Calculated properties

[DFT-PBE] ThCr2Si2-type LaCo2Si2: theoretical density = 6.44 g/cm³, energy relative to competing phases = -55 meV/atom, cohesive energy = 5.40 eV per atom, density of states at the Fermi energy = 0.66 per eV per atom
[DFT-r2SCAN] Ti3W2Mo4C9 (No. 166): theoretical density = 9.07 g/cm³, cohesive energy = 7.20 eV per atom, density of states at the Fermi energy = 0.12 per eV per atom
[HSEsol] K2Na2BeP2 (No. 166): total magnetic moment per atom = 0.0 μ_B/atom
[r2SCAN fit to orders, Monte Carlo] CaVHO2 (I4/mcm): Néel temperature from energy mapping = 499 K
[DFT-r2SCAN] FeIr (No. 221): theoretical density = 15.41 g/cm³, energy relative to competing phases = -58 meV/atom, cohesive energy = 6.09 eV per atom, density of states at the Fermi energy = 0.24 per eV per atom
[DFT-r2SCAN] Rh2Pt6B (No. 225): maximum local moment m_max = 0.72 Bohr magnetons, saturation magnetization = 0.23 T, Fermi-level spin polarization magnitude = 36 %, energy gain of the FM state over the most stable alternative spin configuration = 5 meV per magnetic atom
[HSEsol] NaLi2Bi (No. 225): total magnetic moment per atom = 0.0 μ_B/atom
[HSE06+D3] LiSnF3 (R-3): theoretical lowest direct bandgap = 4.97 eV, theoretical density = 4.73 g/cm³, energy relative to competing phases = 72 meV/atom
[r2SCAN+U] V2WCl7 (No. 8): formation energy from the elements = -1.3 eV per atom
[DFT-r2SCAN] silver bismuth ditelluride (No. 166): theoretical lowest direct bandgap = 1.24 eV; vs experiment: AgBiTe2 (rocksalt (B1), Fm-3m): band gap = 0.3 eV
[DFT-r2SCAN] LiTi5Ga3 (No. 193): total magnetic moment per atom = 0.0 μ_B/atom
[DFT-r2SCAN] K2UTaO6 (No. 225): theoretical density = 6.89 g/cm³, energy relative to competing phases = 10 meV/atom, cohesive energy = 6.27 eV per atom